First-principles data

Cu3AuSn2 (space group P-3m1, No. 164) was studied in DFT-PBEsol, where its density of states within about 0.2 eV of the Fermi level equals 0.349 states/eV per atom, its Drude plasma energy (mean over directions) equals 6.786 eV, its Drude plasma energy (in the basal plane) equals 6.862 eV, its Drude plasma energy (along c) equals 6.632 eV, its resistivity times mean free path, ρλ (mean over directions) equals 10.19 10⁻¹⁶ Ω m² and its resistivity times mean free path, ρλ (in the basal plane) equals 10.00 10⁻¹⁶ Ω m².

Within PET-OMAD-S (machine-learned potential), Ti4CN3 (space group Cmmm, No. 65) is found to have a shear modulus (Hill average) of 182.6 GPa, a Young's modulus (Hill average) of 450.5 GPa, a Poisson's ratio (Hill average) of 0.233, a longitudinal speed of sound in a polycrystal of 9.849 km/s, a transverse speed of sound in a polycrystal of 5.808 km/s and an elastic Debye temperature of 907.5 K.

Within vdW-DF3-opt1, HgMgSe2 (space group Pmc2_1, No. 26) (+1.2% biaxial strain in the (001) plane) is found to have a volume of 28 Å³/atom.

Within DFT-PBEsol, Cu2Ga2Se2TeS (space group C2, No. 5) is found to have a mean electron mass of 0.05 m_e.